compound, symmetry, system, theory, remark, result
the reaction MoCl4* → MoCl3* + Cl* on Mo(110) precovered with 3.6 C2H5 per nm², -, 1.12 nm² cell, optB88-vdW//rev-vdW-DF2, the same calculation in rev-vdW-DF2 missed its lab check on clean surfaces' barriers; it may split as it lands; further bonds break past the saddle, activation barrier from the adsorbed reactant 0.08 eV
"HfO2:Ti (Pca2₁, Ti on 25% of cation sites)", -, "zero stress, one Hf24Ti8O64 special quasirandom structure (SQS)", GGA-PBEsol, not checked against measurements, Hill bulk modulus 170 GPa; Hill shear modulus 99 GPa
"TiO2 (anatase, (101) surface, no adsorbates)", -, "ordered monolayer of the thiol C6H6S (R-SH → RS* + H*, R = phenyl, H* on a surface anion), 2.58 × 10¹⁴ molecules/cm², 1 per cell", r2SCAN+rVV10 on rev-vdW-DF2 geometries, "not checked against measurements; protons moved, so the layer isn't quite the equation's product", "reaction energy per molecule (from the uncoated surface and the gas, negative if favourable) -1.36 eV"
"SiCl2(ads) on TiSi(210) (Si-term., b < c < a)", -, -, detailed balance with unit sticking on r2SCAN+rVV10//rev-vdW-DF2, the same calculation in rev-vdW-DF2 missed its lab check on binding energies, log10 of the desorption rate constant in s⁻¹ (200 °C) -10.0; log10 of the desorption rate constant in s⁻¹ (300 °C) -5.3; log10 of the desorption rate constant in s⁻¹ (400 °C) -2.1
isomerization of cyclic CCHCHCHCH(ads) to CHCHCHCHC(ads) over N/Ti-terminated TiN (100), -, -, RPBE//rev-vdW-DF2, -, activation barrier from the adsorbed reactant 2.00 eV
titanium trialuminide, "I4/mmm, no. 139", "Si substituting for Al, Al on 2b sites, Al3Ti prototype (D0_22)", r2SCAN meta-GGA, not checked against measurements, "formation energy relative to that of Si's most stable site (extreme Al-rich limit, where a native defect costs no energy) 0.00 eV; formation energy relative to that of Si's most stable site (extreme Ti-rich limit, where a native defect costs no energy) 0.00 eV; formation energy relative to that of Si's most stable site (chemical potentials midway between their two extremes) 0.00 eV"
the reaction AlH3(N(CH3)3)* → AlH3* + N(CH3)3* on Ru(0001), -, -, harmonic transition-state theory on optB88-vdW//rev-vdW-DF2, the same calculation in rev-vdW-DF2 missed its lab check on barriers; it probably has a faster way to split, "log10 of the forward rate constant in s⁻¹ (200 °C) 1.1; log10 of the forward rate constant in s⁻¹ (300 °C) 3.3; log10 of the forward rate constant in s⁻¹ (400 °C) 4.9; log10 of the backward rate constant in s⁻¹ (300 °C, per site at unit coverages) 7.3; log10 of the reaction probability per collision from the gas (300 °C) 0.0"
"loss of one O atom from adsorbed HCO to the Co/Si-terminated CoSi(100) surface, leaving CH* and O*", -, -, harmonic transition-state theory on r2SCAN+rVV10//rev-vdW-DF2, the same calculation in rev-vdW-DF2 missed its lab check on barriers; the energy of spin polarization is rev-vdW-DF2's; the slab's lower magnetic state isn't used, "log10 of the forward rate constant in s⁻¹ (200 °C) 5.0; log10 of the forward rate constant in s⁻¹ (300 °C) 6.4; log10 of the forward rate constant in s⁻¹ (400 °C) 7.4; log10 of the backward rate constant in s⁻¹ (300 °C, per site at unit coverages) 1.6"